Simulation summary

At the r2SCAN+rVV10 level, the reaction In* + 3 F* + 3 SiCl4(g) → In vacancy + InCl3(g) + 3 SiFCl3(g) at a top In atom (originally bonded to 3 O and 3 F) on F-covered bixbyite In₂O₃(111) with 3.4 F atoms per nm² (1.78 nm² cell) (remark: this method missed its lab check on which materials etch) shows an overall reaction energy per atom removed of 3.17 eV.
At the HSE06-D3(BJ)//r2SCAN+rVV10 level, the etch reaction MgCl2(s) + Hacac(g) → MgCl(acac)(g) + HCl(g) of crystalline MgCl₂ (R-3m) (remark: only r2SCAN+rVV10 has a lab check's verdict) shows an overall reaction energy per atom removed of 2.13 eV.
According to rev-vdW-DF2//r2SCAN+rVV10, the reaction Hf* + 4 F* + CO(g) → Hf vacancy + HfF4(CO)(g) at a top Hf atom (originally bonded to already come out onto the surface, 6.3 Å from its site, and has 6 F) on fluorinated m-HfO₂(-111) with 18.3 F/nm² (in a rebuilt form of the surface, 1.31 nm² cell) (remark: not checked against measurements; the surface has many rebuilt forms, and lower ones may exist; the surface is metastable, as it has a lower form) has an overall reaction energy per atom removed of 1.96 eV.
According to ωB97M-V//r2SCAN+rVV10, the reaction Al* + 3 F* + 2 Hhfac(g) → AlF(hfac)2(g) + 2 HF(g) at the added Al atom (originally bonded to 5 F) on α-AlF3(01-12) with one added AlF3 unit (1.92 nm² cell) (remark: r2SCAN+rVV10 missed its lab check on which materials etch) has an overall reaction energy per atom removed of 2.24 eV.
At the rev-vdW-DF2//r2SCAN+rVV10 level, the etch reaction FeCl2(s) + Hacac(g) → FeCl(acac)(g) + HCl(g) of bulk FeCl2 (C2/m) (remark: only r2SCAN+rVV10 has a lab check's verdict; its electronic state is in doubt) shows an overall reaction energy per atom removed of 1.60 eV.
According to r2SCAN+rVV10, the reaction Al* + 3 F* + 2 SiBr4(g) → Al vacancy + AlFBr2(g) + 2 SiFBr3(g) at a top Al atom (originally bonded to 3 O and 3 F) on fluorinated α-Al₂O₃ (0001) surface with an F coverage of 15.3 nm⁻² (1.37 nm² cell) (remark: this method missed its lab check on which materials etch) has an overall reaction energy per atom removed of 4.20 eV.
At the RPBE//r2SCAN+rVV10 level, the reaction Al* + 3 F* + 2 HCl(g) → Al vacancy + AlFCl2(g) + 2 HF(g) at a top Al atom (originally bonded to 4 F and 2 O) on amorphous AlOF (in a rebuilt form of the surface, 1.39 nm² cell) (remark: r2SCAN+rVV10 missed its lab check on which materials etch; one site of one small amorphous model) shows an overall reaction energy per atom removed of 3.44 eV.
At the rev-vdW-DF2//r2SCAN+rVV10 level, the reaction Zr* + 4 F* + H(Me2amd)(g) → Zr vacancy + ZrF3(Me2amd)(g) + HF(g) (Me2amd = N,N'-dimethylacetamidinate) at a top Zr atom (originally bonded to already come out onto the surface, 6.4 Å from its site, and has 6 F) on fluorinated monoclinic ZrO2(-111), with 18.0 F per nm² (in a rebuilt form of the surface, 1.33 nm² cell) (remark: r2SCAN+rVV10 missed its lab check on which materials etch; the surface has many rebuilt forms, and lower ones may exist; the surface is metastable, as it has a lower form) shows an overall reaction energy per atom removed of 2.35 eV.
According to RPBE//r2SCAN+rVV10, the reaction Sr* + 2 F* + 2 Hacac(g) → Sr vacancy + Sr(acac)2(g) + 2 HF(g) at a top Sr atom (originally bonded to 7 F) on SrF₂(111) (1.29 nm² cell) (remark: r2SCAN+rVV10 missed its lab check on which materials etch) has an overall reaction energy per atom removed of 4.34 eV.
At the ωB97M-V//r2SCAN+rVV10 level, the reaction Zn* + 2 F* + H(Me2amd)(g) → Zn vacancy + ZnF(Me2amd)(g) + HF(g) (Me2amd = N,N'-dimethylacetamidinate) at a top Zn atom (originally bonded to 4 F and 1 O) on surface-fluorinated wurtzite ZnO(10-10), θ(F) = 11.9 nm⁻² (1.34 nm² cell) (remark: r2SCAN+rVV10 missed its lab check on which materials etch; the surface is metastable, as it has a lower form) shows an overall reaction energy per atom removed of 2.54 eV.
At the r2SCAN+rVV10 level, the etch reaction LaF3(s) + NH3(g) → LaF3(NH3)(g) of crystalline LaF₃ (P-3c1) shows an overall reaction energy per atom removed of 3.62 eV.
According to r2SCAN+rVV10, the etch reaction MgF2(s) + pyridine(g) → MgF2(py)(g) (py = pyridine) of crystalline MgF₂ (P42/mnm) has an overall reaction energy per atom removed of 2.88 eV.